r2SCAN+rVV10 shifted to the HSE06 gap predicts that NbN2F5 (space group Imm2) has an index of refraction for a-polarized light (589 nm) of 1.61, a refractive index at 589 nm for light polarized along b of 1.54 and a refractive index n in the crystallographic c direction at λ = 589 nm of 1.44. r2SCAN+U shifted to the HSE06 gap gives UInI6 (space group R-3) a no(589 nm) of 2.43 and a refractive index n in the crystallographic c direction at λ = 589 nm of 2.47.